First-principles data

According to r2SCAN+rVV10, the etch step HCl(g) → Cl (on 1 Mo) + H (on 1 N) (HCl splitting its H-Cl bond, starting over Mo and N) on adsorbate-free β-Mo2N(001) (1.44 nm² surface cell) (remark: r2SCAN+rVV10's magnetism here may be an artefact; the surface is metastable, as it has a lower form) has a zero-point correction to the adsorption energy before reaction of 0.03 eV and a zero-point correction to the reaction energy (from the separated reactants to the product) of 0.12 eV.